First-principles data

| formula | space group | case | method | remark | formation energy [eV/atom] |
|---|---|---|---|---|---|
| ZrAgPb | I4/mmm, No. 139 | - | PBEsol | - | -0.12 |
| ZrRuFeSn | P-43m, No. 215 | - | HSE06 | doubtful: it includes the strain energy of another functional's geometry | -0.34 |
| ZrTeSe | P1 | P1 order with 54% unlike pairs | HSE06 | doubtful: it includes the strain energy of another functional's geometry | -1.13 |
| Ca3La6BC2Pb3 | C2/m, No. 12 | - | r²SCAN | - | -0.52 |
| Sn3ZrS3Se5 | P3m1, No. 156 | - | HSE06 | doubtful: it includes the strain energy of another functional's geometry | -0.69 |
| Ti2V2Si4As3P | I4mm | - | MS1 | - | -0.49 |
| TlGa3Al3Sb7 | R3m, No. 160 | - | r²SCAN | - | -0.17 |
| ZnAl2C | R-3m, No. 166 | - | LDA | doubtful: it includes the strain energy of another functional's geometry | 0.12 |
| LaPt2Ni | P4/mmm, No. 123 | - | PBEsol | - | -0.60 |
| CrIr4 | I4/m, No. 87 | - | r²SCAN | doubtful: it includes the strain energy of another functional's geometry | -0.06 |
| In4PAs2Sb | I-4, No. 82 | - | BLYP+D3 | doubtful: it includes the strain energy of another functional's geometry | -0.31 |
| LiGaSe2 | Pccm, No. 49 | Pccm order with 50% unlike pairs | PET-OMat-S (machine-learned potential) | doubtful: it includes the strain energy of another functional's geometry | -0.81 |
| MnFeCo2Pb2 | Pmc2_1, No. 26 | - | r²SCAN | doubtful: it includes the strain energy of another functional's geometry | 0.38 |
| IrCo2GeSi2 | Amm2, No. 38 | - | PBEsol | - | -0.32 |
| YScGe | I4/mmm | - | BEEF-vdW | - | -0.73 |
| SrGa4Ge3 | P4/mmm, No. 123 | - | PBEsol+D3(BJ) | doubtful: it includes the strain energy of another functional's geometry | -0.16 |
| CrMn3Te8 | R-3m, No. 166 | - | r2SCAN+rVV10 | - | -0.40 |
| TaNb3Pt4Si4 | Pm | - | r²SCAN | - | -0.84 |
| ZrSe2 | R-3m, No. 166 | - | MS-PBEl | doubtful: it includes the strain energy of another functional's geometry | -1.37 |
| PbNi2Cl6 | P-31m, No. 162 | - | MACE-MPA-0 (machine-learned potential) | - | -0.87 |
| Mn2Ag5Ga | Pbam, No. 55 | - | HSE06 | not the ground state | -0.02 |
| YHfNi2 | P4/mmm | - | r²SCAN | - | -0.41 |
| K7NaO4 | Imm2 | - | r²SCAN | - | -1.14 |
| MgCdHg2Se4 | P3m1, No. 156 | P3m1 order with 30% unlike pairs | SCAN | doubtful: it includes the strain energy of another functional's geometry | -0.62 |